{"compound": "the reaction 1/3 [CuCl]3(g) + 1/2 H2O(g) → Cu(s) + 1/4 O2(g) + HCl(g)", "method": "CCSD(T) with measured sublimation enthalpies", "change in enthalpy on reaction, ΔH, at 298 K [eV]": 1.36}
{"compound": "reaction of 4 TiF4(g) with 6 SiH2I2(g) to give TiSi2(s), 3 TiI4(g), 4 SiF4(g) and 6 H2(g)", "method": "ωB97M(2) with measured sublimation enthalpies and rev-vdW-DF2's formation energy of the solid", "remark": "the same calculation in ωB97M-V missed its lab check", "change in enthalpy on reaction, ΔH, at 298 K [eV]": -7.58}